Computed values

PBEsol predicts that the SrRu2As2 (100) surface [I4/mmm] (6.2 Å thin film) has a workfunction of 4.01 eV.

PBE+D3(BJ) predicts that a sheet of CuAl2S4 [R3m] (2 layers) (remark: doubtful) has a workfunction of 6.64 eV.

PBEsol predicts that the FeB-type titanium monosilicide (001) surface (7.5 Å thin film) has a workfunction of 4.12 eV.

PBEsol gives the hafnium phosphide (001) surface [Fm-3m] (15.7 Å thin film) a workfunction of 3.84 eV.

PBE gives the ordered W0.6Mo0.4 (100) surface [C2/m] (12.8 Å thin film) a workfunction of 4.32 eV.

r²SCAN predicts that the (001) surface of TiGeSi [C2/c] (10.7 Å film) has a workfunction of 3.88 eV.

PBEsol gives a (111) thin film of gold (~12 Å thick) a workfunction of 5.33 eV.

PBEsol predicts that the CoAg (11-20) surface [P-6m2] (6.7 Å thin film) has a workfunction of 4.42 eV.